DFT results

Task: estimate the AM05 result for SrYAl$_{2}$Ga$_{2}$ (Imm2) (remark: doubtful: it includes the strain energy of another functional's geometry).
Answer: mixing enthalpy with respect to F-43m SrYAl$_{4}$ and F-43m SrYGa$_{4}$ -10.05 meV/atom